Computed values

PdSiTa (space group #62) by PBEsol (remark: without LO-TO splitting) -> highest zone-center phonon frequency 403 cm-1
NTi2 (space group #164), under +3.6% shear between [11-20] and [1-100] by HSE06 (remark: without LO-TO splitting) -> highest zone-center phonon frequency 622 cm-1